DFT results

Compound; Symmetry; System; Method; Remark; Result
Sr2TeBr2; R-3m; -; LDA; -; V/N 34 Å³/atom
TiHf2VO8; C222; (100) plane strained biaxially by -2%; PBEsol; -; "DOS within ~0.4 eV of EF 0.294 states/eV per atom; spin polarisation of the electronic states near the Fermi level 89.46 %; maximum local spin moment 0.794 Bohr magnetons; E_strained − E_unstrained 6.304 meV/atom; average of the two in-plane principal stresses (tension taken as positive) -4.030 GPa"
TaRuCoGa; P-43m; -; MACE-MPA-0 (machine-learned potential); -; "shear sound speed (polycrystalline) 2.791 km s⁻¹; Debye temperature (elastic) 386.8 K"
CoRhAl6; R3m; -; PBEsol; -; V/N 15 Å³/atom
Ca2CoOsO6; I4/m; -; PBEsol; -; "DOS within ~0.2 eV of EF 0.779 states/eV per atom; spin polarisation of the electronic states near the Fermi level -4.35 %; maximum local spin moment 2.372 Bohr magnetons"
YNbSe4; C2/c; -; r2SCAN; -; "unit cell dimension a 8.159 Å; unit cell dimension b 14.15 Å; c 6.439 Å; ρ_calc 5.531 g cm⁻³; nearest-neighbor distance averaged over all atoms 2.577 Å; β angle of the conventional unit cell 126.5 °"
La2ScFeO6; P-6m2; -; HSE06; -; "directional harmonic mean hole mass ⟨1/mh*⟩⁻¹ 1.167 mₑ; maximum local spin moment 4.161 Bohr magnetons"
Pt3TiTeSe7; Cm; (001) plane strained biaxially by +0.8%; BEEF-vdW; doubtful: it relaxed to a cell whose proportions differ from the given one's by over 8%; V/N 26 Å³/atom